Computed values

compound  functional  density of states within about 0.2 eV of the Fermi level [states/eV per atom]  mean Fermi velocity [10⁵ m/s]
B2 nickel monoaluminide  LDA  0.424  6.938